Computed values

DFT-r2SCAN gives TiVCrMn (P4mm, tetragonal) an Im ε_inter at ħω = 0.5 eV of 52, an Im ε_inter at ħω = 0.75 eV of 39, an Im ε_inter at ħω = 1 eV of 27, an Im ε_inter at ħω = 1.25 eV of 28, an Im ε_inter at ħω = 1.5 eV of 21 and an Im ε_inter at ħω = 2 eV of 16. r2SCAN+rVV10 predicts that ordered Ta2Se0.5S0.5 (P4mm, tetragonal) has an Im ε_inter at ħω = 3 eV of 13 and an Im ε_inter at ħω = 5 eV of 9.6. DFT-r2SCAN gives TiZn2 (Fd-3m, cubic) an Im ε_inter at ħω = 0.5 eV of 51, an Im ε_inter at ħω = 0.75 eV of 35, an Im ε_inter at ħω = 1 eV of 39, an Im ε_inter at ħω = 1.25 eV of 27, an Im ε_inter at ħω = 1.5 eV of 26 and an Im ε_inter at ħω = 2 eV of 19. DFT-r2SCAN predicts that MgZr5Ni6 (Immm, orthorhombic) has an Im ε_inter at ħω = 0.5 eV of 102, an Im ε_inter at ħω = 0.75 eV of 57, an Im ε_inter at ħω = 1 eV of 33, an Im ε_inter at ħω = 1.25 eV of 22, an Im ε_inter at ħω = 1.5 eV of 16 and an Im ε_inter at ħω = 2 eV of 14. DFT-r2SCAN gives YMgPd2As2 (P63/mmc, hexagonal) an Im ε_inter at ħω = 3 eV of 12 and an Im ε_inter at ħω = 5 eV of 7.6. DFT-r2SCAN predicts that ScRh2P2 (I4/mmm) has an Im ε_inter at ħω = 3 eV of 11 and an Im ε_inter at ħω = 5 eV of 8.2. DFT-r2SCAN predicts that Sc4Ni2CuGa (R-3m, rhombohedral) has an Im ε_inter at ħω = 0.5 eV of 115, an Im ε_inter at ħω = 0.75 eV of 33, an Im ε_inter at ħω = 1 eV of 13, an Im ε_inter at ħω = 1.25 eV of 6.9, an Im ε_inter at ħω = 1.5 eV of 5.1 and an Im ε_inter at ħω = 2 eV of 7.8. DFT-r2SCAN gives Pt12In3Bi (P4/mmm, tetragonal) an Im ε_inter at ħω = 3 eV of 19 and an Im ε_inter at ħω = 5 eV of 6.8.